DFT results

TaSe2, ultrathin sheet, uniaxial strain of -0.75% parallel to the shortest primitive vector; r²SCAN (remark: without LO-TO splitting); highest-frequency Γ mode without LO–TO splitting: 261 1/cm